First-principles data

Cs2Ag2SiTe4 (Ibam) / G0W0 with spin-orbit coupling / computed band gap Eg: 2.34 eV
Zr32C31 (Pm-3m) / r2SCAN / computed band gap Eg: 0.00 eV
DyPaO4 (P4/mmm) / HSE06 (remark: 4f levels left out) / computed band gap Eg: 4.04 eV
Sr4PtBO3N (P4/nmm) / r2SCAN+rVV10 / computed band gap Eg: 0.00 eV
PbI2 (Fd-3m) / r2SCAN+rVV10 / computed band gap Eg: 3.01 eV; vs experimental value: PbI2 (P-3m1): band gap 2.32 eV (298 K, direct)
Ba4Pd2TiO8 (Immm) / HSE06 / computed band gap Eg: 1.69 eV
SrNdGaO4 (P21/c) / r2SCAN (remark: 4f levels left out) / computed band gap Eg: 4.46 eV
NaNd3Al2O8 (Amm2) / GW (G0W0@r2SCAN) (remark: 4f levels left out) / computed band gap Eg: 5.40 eV